First-principles data

Crystal & Case & Theory & Remark & ¹¹⁵In isotropic hyperfine constant [MHz] & b(¹¹⁵In) (A∥ = a + 2b) [MHz] \\
\hline
cubic In2O3 & point defect F_i, charge 0, spin 1/2, about C1 symmetry, nucleus: In with 5 O at 2.11 to 2.21 Å and 1 F at 2.12 Å, 3.16 Å from the atom with the most spin & HSE06 & the isotropic part lacks core polarization & -12.0 & -0.24 \\